Calculated properties

gas-phase dissociation SnMe2Cl2 → SnMe2Cl + Cl | ωB97M-V//ωB97X-D3(BJ) (remark: not checked against measurements) | bond dissociation energy at 0 K: 4.06 eV
AlCl₃(OH₂) → AlCl₂(OH₂) + Cl (gas phase) | PBE0-D3(BJ)//ωB97X-D3(BJ) (remark: not checked against measurements) | bond dissociation energy at 0 K: 5.10 eV
gas-phase dissociation Pd(hfac)2 → Pd(hfac) + hfac, hfac: hexafluoroacetylacetonato | PBE0-D3(BJ)//ωB97X-D3(BJ) (remark: not checked against measurements) | bond dissociation energy at 0 K: 3.50 eV
gas-phase dissociation SiF3(OSiMe3) → SiF2(OSiMe3) + F | PBE0-D3(BJ)//ωB97X-D3(BJ) (remark: not checked against measurements) | bond dissociation energy at 0 K: 6.79 eV
gas-phase dissociation Rh(MeCp)(C2H4) → Rh(C2H4) + MeCp | ωB97M-V//ωB97X-D3(BJ) (remark: not checked against measurements) | bond dissociation energy at 0 K: 3.13 eV
the gas-phase dissociation TaOCl2 → TaCl2 + O | PBE0-D3(BJ)//ωB97X-D3(BJ) (remark: not checked against measurements; a ground state's spin is unsure) | bond dissociation energy at 0 K: 7.90 eV
gas-phase dissociation SiF(OMe)2 → Si(OMe)2 + F | r2SCAN-D4//ωB97X-D3(BJ) (remark: not checked against measurements) | bond dissociation energy at 0 K: 4.78 eV
gas-phase dissociation SnMe(OH)3 → Sn(OH)3 + CH3 | PBE0-D3(BJ)//ωB97X-D3(BJ) (remark: not checked against measurements) | bond dissociation energy at 0 K: 2.82 eV
gas-phase dissociation GeCl4(PMe3) → GeCl4 + PMe3 | PBE0-D3(BJ)//ωB97X-D3(BJ) (remark: not checked against measurements) | bond dissociation energy at 0 K: 0.53 eV
TaO₂Cl → TaOCl + O (gas phase) | r2SCAN-D4//ωB97X-D3(BJ) (remark: not checked against measurements; a ground state's spin is unsure; lacks the spin-orbit correction) | bond dissociation energy at 0 K: 7.09 eV
the gas-phase dissociation SiMe3(SH) → SiMe2(SH) + CH3 | PBE0-D3(BJ)//ωB97X-D3(BJ) (remark: not checked against measurements) | bond dissociation energy at 0 K: 3.72 eV
TaHCl → TaH + Cl (gas phase) | PBE0-D3(BJ)//ωB97X-D3(BJ) (remark: not checked against measurements; includes a large, rough spin-orbit shift; a ground state's spin is unsure) | bond dissociation energy at 0 K: 5.02 eV
the gas-phase dissociation GaEtCl → GaEt + Cl | r2SCAN-D4//ωB97X-D3(BJ) (remark: not checked against measurements) | bond dissociation energy at 0 K: 3.28 eV
CoCl₂(NH₃) → CoCl(NH₃) + Cl (gas phase) | B2GP-PLYP-D3(BJ)//ωB97X-D3(BJ) (remark: not checked against measurements; spin-contaminated) | bond dissociation energy at 0 K: 3.43 eV
gas-phase dissociation AuMe → Au + CH3 | CCSD(T)//ωB97X-D3(BJ) (remark: not checked against measurements) | bond dissociation energy at 0 K: 2.67 eV
gas-phase dissociation InF3(PMe3) → InF2(PMe3) + F | r2SCAN-D4//ωB97X-D3(BJ) (remark: not checked against measurements) | bond dissociation energy at 0 K: 4.75 eV
the gas-phase dissociation SiMe3Br → SiMe2Br + CH3 | B2GP-PLYP-D3(BJ)//ωB97X-D3(BJ) (remark: not checked against measurements) | bond dissociation energy at 0 K: 3.83 eV
the gas-phase dissociation B(vinyl)3 → B(vinyl)2 + C2H3 | PBE0-D3(BJ)//ωB97X-D3(BJ) (remark: not checked against measurements) | bond dissociation energy at 0 K: 4.34 eV
the gas-phase dissociation Pd(allyl)(NH2) → Pd(NH2) + allyl | r2SCAN-D4//ωB97X-D3(BJ) (remark: not checked against measurements) | bond dissociation energy at 0 K: 2.85 eV
gas-phase dissociation PhCOOH → C7H5O2 (SMILES [O]C(=O)c1ccccc1) + H, parent molecule: benzoic acid | PBE0-D3(BJ)//ωB97X-D3(BJ) (remark: not checked against measurements) | bond dissociation energy at 0 K: 4.43 eV
RhO(OH) → Rh(OH) + O (gas phase) | PBE0-D3(BJ)//ωB97X-D3(BJ) (remark: not checked against measurements) | bond dissociation energy at 0 K: 4.09 eV
gas-phase dissociation InEt2(hmds) → InEt2 + hmds, hmds: bis(trimethylsilyl)amido | B2GP-PLYP-D3(BJ)//ωB97X-D3(BJ) (remark: not checked against measurements) | bond dissociation energy at 0 K: 3.82 eV
gas-phase dissociation InH2(SMe) → InH(SMe) + H | CCSD(T)//ωB97X-D3(BJ) (remark: not checked against measurements) | bond dissociation energy at 0 K: 2.99 eV
bond scission in a free AlH(NH₂)₂ molecule to form AlH(NH₂) and NH₂ | r2SCAN-D4//ωB97X-D3(BJ) (remark: not checked against measurements) | bond dissociation energy at 0 K: 4.33 eV